DFT results

[r²SCAN] F-decorated Σ7(321)/[-111] STGB in fcc-Ir, substituting for Ir, 1.21 solute atoms per nm²: shortest fluorine-iridium distance = 2.15 angstrom, net atomic charge of the F solute from Bader analysis = -0.67 e, increase in normal expansion over the pure, solute-free grain boundary = -0.01 angstrom